a-InGaZnO4 (low density, 4.75 g/cc), O atom (neighbours Zn at 1.96 Å (which has 4 O), Zn at 2.03 Å (4 O), In at 2.08 Å (3 O), Zn at 2.22 Å (5 O); 3.09 Å from the defect) at an O vacancy holding one H (charge +1; as H on metal; the missing O was bonded to 1 In, 1 Ga and 1 Zn; nearest metals In at 2.0 Å, Zn at 2.0 Å, Ga at 3.4 Å, In at 3.6 Å and Zn at 4.1 Å) by LAK on r²SCAN geometries (remark: such values missed their lab check; a learned potential made the glass; the sign means little, as η is near 1) → quadrupole coupling C_Q of ¹⁷O -2.50 MHz, field-gradient asymmetry η 0.98